First-principles data

* diamond cubic Si (Fd-3m), Zn on Si's site next to a vacancy of Si, charge -1, spin 1/2, about Cs symmetry, nucleus: Si with 3 Si at 2.36 to 2.39 Å and 1 Zn at 2.78 Å, with the most spin: PBEsol on HSE06 geometries atomic spin population (Voronoi partitioning) 0.132 electrons